First-principles data

orthorhombic ZnMg$_3$O$_4$ (#65) (under biaxial strain of +2% in the (001) plane, other dimensions fixed) was studied in SCAN+rVV10, where its energy relative to the unstrained cell equals 9.773 meV/atom and its mean in-plane stress, positive in tension equals 8.254 GPa.
Within GGA-PBEsol, V4GeSiN2 (P-6m2) is found to have a density of states within about 0.2 eV of the Fermi level of 0.848 states/eV per atom, a shear modulus (Hill average) of 100.6 GPa, a Young's modulus (Hill average) of 261.0 GPa, an elastic constant C11 of 311.0 GPa, an elastic constant C12 of 149.8 GPa and an elastic constant C13 of 169.5 GPa.
Within r²SCAN, orthorhombic SnSrO$_3$ (#63) is found to have a static dielectric constant of 11.8. In experiments on SnSrO3 (Pnma), the static permittivity is 12 (ceramic).
trigonal PbSi$_2$CGe$_2$ (#156) was studied in r²SCAN (remark: without LO-TO splitting), where its highest zone-center phonon frequency equals 736 cm⁻¹.